Calculated properties

r²SCAN run on Ag₂P₂Si (I-42d, tetragonal), species: Au2P3 TlP5, start: crystal finished: energy given off on taking up solid Au2P3 = 0 eV per formula unit of Au₂P₃, Au₂P₃ uptake by weight in the first reaction step = 0.0 %, energy given off on taking up solid TlP5 = 0.04 eV per formula unit of TlP₅, TlP₅ uptake by weight in the first reaction step = 228.5 %